chlorinated m-HfO2(-111) (2.3 terminal Cl/nm², 6.9 bridging Cl/nm²), reaction Mo(CO)6 → Mo(CO)5* + CO, in-plane cell area 1.31 nm² | r²SCAN+rVV10 (remark: includes the strain of a crowded layer) | Mo-Cl distance of the bond formed in the reaction, in the product geometry: 2.65 angstrom
α-cristobalite SiO2(101) with 4.9 Cl per nm², reaction Cl* + MoOCl4 → MoOCl5* (bound by one of its O in the place of that Cl), 1.63 nm² cell | r²SCAN+rVV10 | Mo-Cl distance of the bond formed in the reaction, in the product geometry: 2.33 angstrom | O-Si distance of the bond formed in the reaction, in the product geometry: 1.64 angstrom